Simulation summary

1. ZnGa2SnN4 (space group I-42m), temperature: 300, mass of: N, mass: 31.0: Boltzmann equation in r2SCAN, with N's mass set to 31 coherence fraction κ_C/(κ_P + κ_C) at room temperature from r2SCAN BTE calculations with one element's mass modified 0.41 %, four-phonon contribution to the total scattering rate of heat-carrying phonons at room temperature with one element's mass modified (BTE, r2SCAN) 3.9 %, phonon mean free path at 50% cumulative lattice thermal conductivity at room temperature (BTE, r2SCAN, one element's mass changed) 267.0 nm, lattice thermal conductivity along the a axis at room temperature from the Boltzmann transport equation in r2SCAN with the atomic mass of one element changed 55.35 W/m-K, κ_L along b at room temperature (r2SCAN, phonon BTE, modified mass for one element) 55.35 W/m-K, phonon thermal conductivity in the c direction at room temperature from the BTE with r2SCAN force constants and one element assigned a different mass 58.96 W/m-K
2. CsTlBa2V2O8 (space group P21), temperature: 300, mass of: Tl, mass: 132.9: Boltzmann equation in r2SCAN, with Tl's mass set to 132.9 coherence fraction κ_C/(κ_P + κ_C) at room temperature from r2SCAN BTE calculations with one element's mass modified 49.84 %, four-phonon contribution to the total scattering rate of heat-carrying phonons at room temperature with one element's mass modified (BTE, r2SCAN) 25.6 %, phonon mean free path at 50% cumulative lattice thermal conductivity at room temperature (BTE, r2SCAN, one element's mass changed) 4.0 nm, lattice thermal conductivity along the a axis at room temperature from the Boltzmann transport equation in r2SCAN with the atomic mass of one element changed 0.62 W/m-K, κ_L along b at room temperature (r2SCAN, phonon BTE, modified mass for one element) 0.52 W/m-K, phonon thermal conductivity in the c direction at room temperature from the BTE with r2SCAN force constants and one element assigned a different mass 0.54 W/m-K
3. BaCu2O4 (space group Cmmm), temperature: 300, mass of: Ba, mass: 300.0: Boltzmann equation in r2SCAN, with Ba's mass set to 300 coherence fraction κ_C/(κ_P + κ_C) at room temperature from r2SCAN BTE calculations with one element's mass modified 2.30 %, four-phonon contribution to the total scattering rate of heat-carrying phonons at room temperature with one element's mass modified (BTE, r2SCAN) 9.8 %, phonon mean free path at 50% cumulative lattice thermal conductivity at room temperature (BTE, r2SCAN, one element's mass changed) 14.8 nm, lattice thermal conductivity along the a axis at room temperature from the Boltzmann transport equation in r2SCAN with the atomic mass of one element changed 26.75 W/m-K, κ_L along b at room temperature (r2SCAN, phonon BTE, modified mass for one element) 4.10 W/m-K, phonon thermal conductivity in the c direction at room temperature from the BTE with r2SCAN force constants and one element assigned a different mass 4.80 W/m-K
4. LaFe3IrSb12 (space group R-3), temperature: 300, mass of: La, mass: 200.0: Boltzmann equation in r2SCAN, with La's mass set to 200 coherence fraction κ_C/(κ_P + κ_C) at room temperature from r2SCAN BTE calculations with one element's mass modified 5.00 %, four-phonon contribution to the total scattering rate of heat-carrying phonons at room temperature with one element's mass modified (BTE, r2SCAN) 7.0 %, phonon mean free path at 50% cumulative lattice thermal conductivity at room temperature (BTE, r2SCAN, one element's mass changed) 29.9 nm, lattice thermal conductivity along the a axis at room temperature from the Boltzmann transport equation in r2SCAN with the atomic mass of one element changed 2.89 W/m-K, κ_L along b at room temperature (r2SCAN, phonon BTE, modified mass for one element) 2.89 W/m-K, phonon thermal conductivity in the c direction at room temperature from the BTE with r2SCAN force constants and one element assigned a different mass 2.98 W/m-K
5. magnesium cobaltite (space group Fd-3m), temperature: 300, mass of: Co, mass: 27.0: Boltzmann equation in r2SCAN, with Co's mass set to 27 coherence fraction κ_C/(κ_P + κ_C) at room temperature from r2SCAN BTE calculations with one element's mass modified 2.19 %, four-phonon contribution to the total scattering rate of heat-carrying phonons at room temperature with one element's mass modified (BTE, r2SCAN) 2.2 %, phonon mean free path at 50% cumulative lattice thermal conductivity at room temperature (BTE, r2SCAN, one element's mass changed) 137.4 nm, lattice thermal conductivity along the a axis at room temperature from the Boltzmann transport equation in r2SCAN with the atomic mass of one element changed 60.62 W/m-K, κ_L along b at room temperature (r2SCAN, phonon BTE, modified mass for one element) 60.62 W/m-K, phonon thermal conductivity in the c direction at room temperature from the BTE with r2SCAN force constants and one element assigned a different mass 60.62 W/m-K
6. zinc blende ZnS, temperature: 300, grain: 20, mass of: S, mass: 16.0: Boltzmann equation in r2SCAN, with S's mass set to 16 coherence fraction κ_C/(κ_P + κ_C) at room temperature from r2SCAN BTE calculations with one element's mass modified 1.00 %, four-phonon contribution to the total scattering rate of heat-carrying phonons at room temperature with one element's mass modified (BTE, r2SCAN) 17.0 %, phonon mean free path at 50% cumulative lattice thermal conductivity at room temperature (BTE, r2SCAN, one element's mass changed) 347.1 nm, lattice thermal conductivity along the a axis at room temperature from the Boltzmann transport equation in r2SCAN with the atomic mass of one element changed 40.50 W/m-K, κ_L along b at room temperature (r2SCAN, phonon BTE, modified mass for one element) 40.50 W/m-K, phonon thermal conductivity in the c direction at room temperature from the BTE with r2SCAN force constants and one element assigned a different mass 40.50 W/m-K
7. LiY3MgAs4 (space group R3m), temperature: 300, mass of: Y, mass: 150.4: Boltzmann equation in r2SCAN+rVV10, with Y's mass set to 150.4 coherence fraction κ_C/(κ_P + κ_C) at room temperature from r2SCAN BTE calculations with one element's mass modified 0.94 %, four-phonon contribution to the total scattering rate of heat-carrying phonons at room temperature with one element's mass modified (BTE, r2SCAN) 6.4 %, phonon mean free path at 50% cumulative lattice thermal conductivity at room temperature (BTE, r2SCAN, one element's mass changed) 51.5 nm, lattice thermal conductivity along the a axis at room temperature from the Boltzmann transport equation in r2SCAN with the atomic mass of one element changed 8.19 W/m-K, κ_L along b at room temperature (r2SCAN, phonon BTE, modified mass for one element) 8.19 W/m-K, phonon thermal conductivity in the c direction at room temperature from the BTE with r2SCAN force constants and one element assigned a different mass 5.93 W/m-K
8. K2NiH4 (space group I4/mmm), temperature: 300, mass of: H, mass: 19.0: Boltzmann equation in r2SCAN, with H's mass set to 19 coherence fraction κ_C/(κ_P + κ_C) at room temperature from r2SCAN BTE calculations with one element's mass modified 10.00 %, four-phonon contribution to the total scattering rate of heat-carrying phonons at room temperature with one element's mass modified (BTE, r2SCAN) 20.0 %, phonon mean free path at 50% cumulative lattice thermal conductivity at room temperature (BTE, r2SCAN, one element's mass changed) 13.8 nm, lattice thermal conductivity along the a axis at room temperature from the Boltzmann transport equation in r2SCAN with the atomic mass of one element changed 1.51 W/m-K, κ_L along b at room temperature (r2SCAN, phonon BTE, modified mass for one element) 1.51 W/m-K, phonon thermal conductivity in the c direction at room temperature from the BTE with r2SCAN force constants and one element assigned a different mass 1.44 W/m-K